Relaxed structures from a DFT study of AlF2I adsorbed on Al-terminated Ni2Al3(10-11)

They can include metastable forms and reference structures, such as a clean host or a free molecule. Learned potentials proposed many of the starting structures, and made any amorphous part.

A slab (Al61F2INi30), relaxed in rev-vdW-DF2 with the first 50 atoms held:
94
Lattice="11.7163 0 0 -5.5533 10.3166 0 0 0 27.5" pbc="T T F"
Al 5.361 1.13 6
Al 1.908 3.193 6
Al -1.546 5.256 6
Al 6.716 7.32 6
Al 3.262 9.383 6
Al 2.685 0.572 6.108
Al 8.154 1.882 6.054
Al -0.769 2.635 6.108
Al 4.7 3.946 6.054
Al 7.493 4.698 6.108
Al 1.246 6.009 6.054
Al 4.039 6.762 6.108
Al -2.208 8.072 6.054
Al 0.585 8.825 6.108
Al 6.055 10.136 6.054
Ni 9.837 0.777 7.418
Ni 6.383 2.841 7.418
Ni 2.929 4.904 7.418
Ni -0.524 6.967 7.418
Ni -3.978 9.031 7.418
Ni 7.162 0.221 7.528
Ni 3.708 2.284 7.528
Ni 0.254 4.348 7.528
Ni -3.2 6.411 7.528
Ni 5.063 8.474 7.528
Al 2.598 0.427 8.839
Al -0.856 2.49 8.839
Al 7.407 4.553 8.839
Al 3.953 6.617 8.839
Al 0.499 8.68 8.839
Al 5.391 1.179 8.892
Al 8.184 1.932 8.946
Al 1.937 3.243 8.892
Al 4.73 3.995 8.946
Al -1.517 5.306 8.892
Al 1.276 6.059 8.946
Al 6.746 7.369 8.892
Al -2.178 8.122 8.946
Al 3.292 9.433 8.892
Al 6.085 10.185 8.946
Ni 7.074 0.074 10.257
Ni 3.62 2.138 10.257
Ni 0.166 4.201 10.257
Ni -3.287 6.264 10.257
Ni 4.975 8.328 10.257
Ni 0.945 1.582 10.366
Ni 9.207 3.645 10.366
Ni 5.753 5.708 10.366
Ni 2.299 7.771 10.366
Ni -1.155 9.835 10.366
Al 8.106 1.798 11.637
Al 4.64 3.874 11.642
Al 6.022 10.051 11.644
Al 2.615 0.447 11.719
Al -0.836 2.519 11.714
Al 7.424 4.584 11.713
Al -1.487 5.358 11.732
Al 1.179 5.921 11.687
Al 3.959 6.635 11.71
Al -2.254 7.975 11.684
Al 5.408 1.235 11.753
Al 1.966 3.287 11.769
Al 6.768 7.417 11.762
Al 0.521 8.717 11.752
Al 3.334 9.473 11.75
Ni 0.833 1.404 13.201
Ni 9.087 3.443 13.19
Ni 5.647 5.524 13.186
Ni 2.2 7.598 13.177
Ni -1.259 9.663 13.205
Ni 9.911 0.863 13.258
Ni 6.424 2.946 13.253
Ni 2.938 5.017 13.313
Ni -0.473 7.051 13.268
Ni -3.89 9.095 13.296
Al 5.337 1.141 14.44
Al 7.965 1.569 14.394
Al 4.513 3.687 14.409
Al -1.559 5.253 14.38
Al 4.112 6.852 14.445
Al 6.78 7.268 14.45
Al 3.272 9.366 14.435
Al 5.91 9.835 14.41
Al 2.719 0.662 14.469
Al -0.752 2.704 14.477
Al 1.837 3.224 14.46
Al 7.538 4.747 14.473
Al 1.123 5.886 14.64
Al -2.268 7.903 14.625
Al 0.623 8.906 14.568
F 1.1 6.265 16.472
Al 0.613 7.995 16.927
I -2.093 7.909 17.404
F 1.343 8.234 18.407

A slab (Al61F2INi30), relaxed in rev-vdW-DF2 with the first 50 atoms held:
94
Lattice="11.7163 0 0 -5.5533 10.3166 0 0 0 27.5" pbc="T T F"
Al 5.361 1.13 6
Al 1.908 3.193 6
Al -1.546 5.256 6
Al 6.716 7.32 6
Al 3.262 9.383 6
Al 2.685 0.572 6.108
Al 8.154 1.882 6.054
Al -0.769 2.635 6.108
Al 4.7 3.946 6.054
Al 7.493 4.698 6.108
Al 1.246 6.009 6.054
Al 4.039 6.762 6.108
Al -2.208 8.072 6.054
Al 0.585 8.825 6.108
Al 6.055 10.136 6.054
Ni 9.837 0.777 7.418
Ni 6.383 2.841 7.418
Ni 2.929 4.904 7.418
Ni -0.524 6.967 7.418
Ni -3.978 9.031 7.418
Ni 7.162 0.221 7.528
Ni 3.708 2.284 7.528
Ni 0.254 4.348 7.528
Ni -3.2 6.411 7.528
Ni 5.063 8.474 7.528
Al 2.598 0.427 8.839
Al -0.856 2.49 8.839
Al 7.407 4.553 8.839
Al 3.953 6.617 8.839
Al 0.499 8.68 8.839
Al 5.391 1.179 8.892
Al 8.184 1.932 8.946
Al 1.937 3.243 8.892
Al 4.73 3.995 8.946
Al -1.517 5.306 8.892
Al 1.276 6.059 8.946
Al 6.746 7.369 8.892
Al -2.178 8.122 8.946
Al 3.292 9.433 8.892
Al 6.085 10.185 8.946
Ni 7.074 0.074 10.257
Ni 3.62 2.138 10.257
Ni 0.166 4.201 10.257
Ni -3.287 6.264 10.257
Ni 4.975 8.328 10.257
Ni 0.945 1.582 10.366
Ni 9.207 3.645 10.366
Ni 5.753 5.708 10.366
Ni 2.299 7.771 10.366
Ni -1.155 9.835 10.366
Al 8.111 1.803 11.629
Al 4.643 3.857 11.649
Al -2.255 8.004 11.649
Al 6.003 10.042 11.649
Al 2.647 0.467 11.74
Al -0.847 2.516 11.704
Al 1.964 3.287 11.741
Al 7.42 4.561 11.692
Al 1.194 5.927 11.686
Al 3.962 6.668 11.735
Al 6.771 7.409 11.743
Al 0.491 8.666 11.737
Al 3.316 9.483 11.748
Al 5.428 1.225 11.75
Al -1.493 5.364 11.778
Ni 0.867 1.41 13.129
Ni 5.645 5.554 13.136
Ni 9.071 3.404 13.224
Ni 2.979 4.961 13.242
Ni 2.173 7.582 13.246
Ni -3.955 9.109 13.219
Ni 9.914 0.875 13.258
Ni 6.441 2.954 13.261
Ni -1.261 9.627 13.252
Ni -0.447 7.076 13.556
Al 7.875 1.409 14.339
Al 5.168 1.257 14.419
Al -0.643 2.717 14.439
Al 2.038 3.062 14.419
Al 7.548 4.881 14.407
Al -1.571 5.14 14.438
Al 6.526 7.392 14.423
Al -2.568 7.683 14.396
Al 0.824 9.212 14.422
Al 3.478 9.273 14.411
Al 2.649 0.502 14.547
Al 4.621 3.82 14.467
Al 1.159 5.582 14.537
Al 4.008 6.703 14.531
Al 5.995 10.016 14.478
Al -0.34 7.262 16.009
F 0.598 8.759 16.26
F 0.98 6.11 16.402
I -2.208 7.548 17.716

A slab (Al61F2INi30), relaxed in rev-vdW-DF2 with the first 50 atoms held:
94
Lattice="11.7163 0 0 -5.5533 10.3166 0 0 0 27.5" pbc="T T F"
Al 5.361 1.13 6
Al 1.908 3.193 6
Al -1.546 5.256 6
Al 6.716 7.32 6
Al 3.262 9.383 6
Al 2.685 0.572 6.108
Al 8.154 1.882 6.054
Al -0.769 2.635 6.108
Al 4.7 3.946 6.054
Al 7.493 4.698 6.108
Al 1.246 6.009 6.054
Al 4.039 6.762 6.108
Al -2.208 8.072 6.054
Al 0.585 8.825 6.108
Al 6.055 10.136 6.054
Ni 9.837 0.777 7.418
Ni 6.383 2.841 7.418
Ni 2.929 4.904 7.418
Ni -0.524 6.967 7.418
Ni -3.978 9.031 7.418
Ni 7.162 0.221 7.528
Ni 3.708 2.284 7.528
Ni 0.254 4.348 7.528
Ni -3.2 6.411 7.528
Ni 5.063 8.474 7.528
Al 2.598 0.427 8.839
Al -0.856 2.49 8.839
Al 7.407 4.553 8.839
Al 3.953 6.617 8.839
Al 0.499 8.68 8.839
Al 5.391 1.179 8.892
Al 8.184 1.932 8.946
Al 1.937 3.243 8.892
Al 4.73 3.995 8.946
Al -1.517 5.306 8.892
Al 1.276 6.059 8.946
Al 6.746 7.369 8.892
Al -2.178 8.122 8.946
Al 3.292 9.433 8.892
Al 6.085 10.185 8.946
Ni 7.074 0.074 10.257
Ni 3.62 2.138 10.257
Ni 0.166 4.201 10.257
Ni -3.287 6.264 10.257
Ni 4.975 8.328 10.257
Ni 0.945 1.582 10.366
Ni 9.207 3.645 10.366
Ni 5.753 5.708 10.366
Ni 2.299 7.771 10.366
Ni -1.155 9.835 10.366
Al 8.122 1.797 11.644
Al 4.65 3.861 11.631
Al 1.187 5.94 11.644
Al 2.617 0.459 11.744
Al -0.84 2.509 11.72
Al 7.427 4.585 11.715
Al 3.971 6.649 11.715
Al 6.781 7.429 11.707
Al -2.269 7.984 11.686
Al 0.508 8.703 11.72
Al 6.006 10.04 11.686
Al 5.431 1.219 11.752
Al 1.953 3.297 11.752
Al -1.487 5.35 11.772
Al 3.316 9.48 11.772
Ni 0.838 1.414 13.191
Ni 9.095 3.469 13.196
Ni 5.625 5.494 13.183
Ni 2.198 7.589 13.196
Ni -3.929 9.114 13.241
Ni -1.251 9.661 13.191
Ni 9.944 0.833 13.33
Ni 6.458 2.921 13.254
Ni 2.965 5.008 13.254
Ni -0.526 7.087 13.33
Al 6.703 7.297 14.334
Al 5.401 1.102 14.44
Al 8.02 1.588 14.409
Al 1.864 3.215 14.44
Al 4.497 3.605 14.379
Al 1.051 5.752 14.409
Al 2.764 0.705 14.538
Al -0.735 2.74 14.464
Al 7.499 4.752 14.48
Al -1.639 5.301 14.465
Al 4.084 6.793 14.48
Al 0.662 8.904 14.465
Al 3.345 9.323 14.466
Al -2.356 7.972 14.646
Al 6.037 9.957 14.645
F -2.639 8.367 16.464
F -5.197 9.895 16.464
Al -3.368 10.052 16.791
I 2.407 0.109 19.26

A slab (Al61F2INi30), relaxed in rev-vdW-DF2 with the first 50 atoms held:
94
Lattice="11.7163 0 0 -5.5533 10.3166 0 0 0 27.5" pbc="T T F"
Al 5.361 1.13 6
Al 1.908 3.193 6
Al -1.546 5.256 6
Al 6.716 7.32 6
Al 3.262 9.383 6
Al 2.685 0.572 6.108
Al 8.154 1.882 6.054
Al -0.769 2.635 6.108
Al 4.7 3.946 6.054
Al 7.493 4.698 6.108
Al 1.246 6.009 6.054
Al 4.039 6.762 6.108
Al -2.208 8.072 6.054
Al 0.585 8.825 6.108
Al 6.055 10.136 6.054
Ni 9.837 0.777 7.418
Ni 6.383 2.841 7.418
Ni 2.929 4.904 7.418
Ni -0.524 6.967 7.418
Ni -3.978 9.031 7.418
Ni 7.162 0.221 7.528
Ni 3.708 2.284 7.528
Ni 0.254 4.348 7.528
Ni -3.2 6.411 7.528
Ni 5.063 8.474 7.528
Al 2.598 0.427 8.839
Al -0.856 2.49 8.839
Al 7.407 4.553 8.839
Al 3.953 6.617 8.839
Al 0.499 8.68 8.839
Al 5.391 1.179 8.892
Al 8.184 1.932 8.946
Al 1.937 3.243 8.892
Al 4.73 3.995 8.946
Al -1.517 5.306 8.892
Al 1.276 6.059 8.946
Al 6.746 7.369 8.892
Al -2.178 8.122 8.946
Al 3.292 9.433 8.892
Al 6.085 10.185 8.946
Ni 7.074 0.074 10.257
Ni 3.62 2.138 10.257
Ni 0.166 4.201 10.257
Ni -3.287 6.264 10.257
Ni 4.975 8.328 10.257
Ni 0.945 1.582 10.366
Ni 9.207 3.645 10.366
Ni 5.753 5.708 10.366
Ni 2.299 7.771 10.366
Ni -1.155 9.835 10.366
Al 4.653 3.856 11.65
Al 1.189 5.924 11.628
Al -2.249 7.991 11.647
Al 6.006 10.048 11.638
Al 2.615 0.449 11.715
Al 8.094 1.796 11.671
Al -0.851 2.504 11.698
Al 7.41 4.561 11.713
Al 3.967 6.644 11.705
Al 3.33 9.482 11.732
Al 5.415 1.227 11.777
Al 1.96 3.284 11.764
Al -1.498 5.342 11.77
Al 6.774 7.408 11.762
Al 0.526 8.731 11.752
Ni 0.833 1.4 13.172
Ni 9.107 3.477 13.198
Ni 5.642 5.552 13.172
Ni 2.179 7.575 13.158
Ni -1.252 9.664 13.238
Ni 9.875 0.875 13.267
Ni 6.442 2.895 13.324
Ni 2.981 4.986 13.252
Ni -0.483 7.033 13.257
Ni -3.943 9.103 13.259
Al -0.69 2.726 14.443
Al 4.577 3.753 14.432
Al 1.082 5.707 14.404
Al -2.377 7.803 14.425
Al 3.224 9.362 14.395
Al 5.875 9.88 14.413
Al 2.665 0.589 14.469
Al 5.268 1.16 14.534
Al 1.964 3.137 14.465
Al 7.514 4.779 14.46
Al -1.569 5.244 14.478
Al 4.048 6.832 14.463
Al 6.673 7.316 14.464
Al 8.098 1.748 14.554
Al 0.597 8.768 14.555
F 8.009 1.462 16.404
F 5.479 0.996 16.45
Al 1.398 10.268 16.607
I 1.805 9.402 18.917

A slab (Al61F2INi30), relaxed in rev-vdW-DF2 with the first 50 atoms held:
94
Lattice="11.7163 0 0 -5.5533 10.3166 0 0 0 27.5" pbc="T T F"
Al 5.361 1.13 6
Al 1.908 3.193 6
Al -1.546 5.256 6
Al 6.716 7.32 6
Al 3.262 9.383 6
Al 2.685 0.572 6.108
Al 8.154 1.882 6.054
Al -0.769 2.635 6.108
Al 4.7 3.946 6.054
Al 7.493 4.698 6.108
Al 1.246 6.009 6.054
Al 4.039 6.762 6.108
Al -2.208 8.072 6.054
Al 0.585 8.825 6.108
Al 6.055 10.136 6.054
Ni 9.837 0.777 7.418
Ni 6.383 2.841 7.418
Ni 2.929 4.904 7.418
Ni -0.524 6.967 7.418
Ni -3.978 9.031 7.418
Ni 7.162 0.221 7.528
Ni 3.708 2.284 7.528
Ni 0.254 4.348 7.528
Ni -3.2 6.411 7.528
Ni 5.063 8.474 7.528
Al 2.598 0.427 8.839
Al -0.856 2.49 8.839
Al 7.407 4.553 8.839
Al 3.953 6.617 8.839
Al 0.499 8.68 8.839
Al 5.391 1.179 8.892
Al 8.184 1.932 8.946
Al 1.937 3.243 8.892
Al 4.73 3.995 8.946
Al -1.517 5.306 8.892
Al 1.276 6.059 8.946
Al 6.746 7.369 8.892
Al -2.178 8.122 8.946
Al 3.292 9.433 8.892
Al 6.085 10.185 8.946
Ni 7.074 0.074 10.257
Ni 3.62 2.138 10.257
Ni 0.166 4.201 10.257
Ni -3.287 6.264 10.257
Ni 4.975 8.328 10.257
Ni 0.945 1.582 10.366
Ni 9.207 3.645 10.366
Ni 5.753 5.708 10.366
Ni 2.299 7.771 10.366
Ni -1.155 9.835 10.366
Al 8.099 1.806 11.627
Al 4.648 3.858 11.634
Al 1.207 5.925 11.634
Al -2.263 7.988 11.647
Al 6.009 10.056 11.638
Al 2.608 0.446 11.714
Al -0.85 2.511 11.703
Al 7.427 4.584 11.726
Al 3.967 6.649 11.734
Al 0.517 8.692 11.708
Al 5.415 1.212 11.752
Al 1.957 3.277 11.77
Al -1.478 5.344 11.759
Al 6.764 7.416 11.79
Al 3.308 9.49 11.75
Ni 9.891 0.876 13.239
Ni 0.828 1.399 13.209
Ni 6.424 2.898 13.203
Ni 9.069 3.453 13.225
Ni 5.645 5.527 13.194
Ni 2.19 7.552 13.248
Ni -1.252 9.655 13.187
Ni 2.972 4.966 13.258
Ni -0.477 7.053 13.251
Ni -3.929 9.111 13.256
Al 7.969 1.563 14.389
Al -0.722 2.757 14.44
Al 4.565 3.676 14.411
Al -1.671 5.294 14.441
Al 1.02 5.661 14.385
Al -2.333 7.862 14.447
Al 3.303 9.339 14.427
Al 5.885 9.85 14.41
Al 2.709 0.599 14.477
Al 5.335 1.117 14.452
Al 1.929 3.146 14.476
Al 6.778 7.29 14.543
Al 0.646 8.902 14.456
Al 7.429 4.633 14.575
Al 4.034 6.72 14.56
F 4.135 6.492 16.413
Al 5.888 6.856 16.892
I 6.698 4.229 17.255
F 5.798 7.563 18.4
